Simulation summary

product complex for the gas-phase ligand-exchange reaction TaH2(CH3O)3 + SiH4 → TaH3(CH3O)2 + SiH3OCH3, total electron spin 0 | ωB97M-V//ωB97X-D3(BJ) (remark: not checked against measurements) | H(298 K) − ΣH(free reactants, 298 K) 8.4 kJ/mol
intermediate of the gas-phase silylation Rh(MeCp)(chd) + SiH4 → Rh(SiH3)(chd) + MeCpH, singlet, whose only reacting bonds are the old Rh-C and the new Rh-Si, off the path; MeCpH: 1-methylcyclopentadiene, chd: 1,3-cyclohexadiene | PW6B95-D3(BJ)//ωB97X-D3(BJ) (remark: not checked against measurements) | H(298 K) − ΣH(free reactants, 298 K) -9.1 kJ/mol
reactant complex of the gas-phase ligand exchange SiH3N(CH3)2 + In(CH3)3 → SiH2(CH3)(N(CH3)2) + InH(CH3)2, total electron spin 0 | r²SCAN-D4//ωB97X-D3(BJ) (remark: not checked against measurements) | H(298 K) − ΣH(free reactants, 298 K) -59.2 kJ/mol
product complex for the gas-phase ligand-exchange reaction AlF3 + In(CH3)3 → Al(CH3)F2 + In(CH3)2F, total electron spin 0 | PBE0-D3(BJ)//ωB97X-D3(BJ) (remark: not checked against measurements) | H(298 K) − ΣH(free reactants, 298 K) -174.5 kJ/mol
product complex of the gas-phase abstraction Ni(tmeda)Cl2 + OH → Ni(CH3N(CH2)CH2CH2N(CH3)CH3)Cl2 + H2O, doublet; tmeda: tetramethylethylenediamine | PW6B95-D3(BJ)//ωB97X-D3(BJ) (remark: not checked against measurements; spin-contaminated) | H(298 K) − ΣH(free reactants, 298 K) -182.9 kJ/mol
association complex formed by MoH3Cl and AlH3 in the gas phase before they exchange ligands to yield MoH4 and AlH2Cl, triplet electronic state | ωB97M-V//ωB97X-D3(BJ) (remark: not checked against measurements) | H(298 K) − ΣH(free reactants, 298 K) -161.2 kJ/mol
intermediate minimum on the potential energy surface for the gas-phase ligand exchange TaH(CH3)2Cl2 + AlH3 → TaH2(CH3)Cl2 + AlH2(CH3), singlet state, after bond formation but before bond cleavage | ωB97M-V//ωB97X-D3(BJ) (remark: not checked against measurements) | H(298 K) − ΣH(free reactants, 298 K) -91.2 kJ/mol
product complex of the gas-phase protolysis Ru(CH3)Cp(CO)2 + HCl → Ru(CH3)Cl(CO)2 + CpH, total electron spin 0 | PBE0-D3(BJ)//ωB97X-D3(BJ) (remark: not checked against measurements) | H(298 K) − ΣH(free reactants, 298 K) 36.3 kJ/mol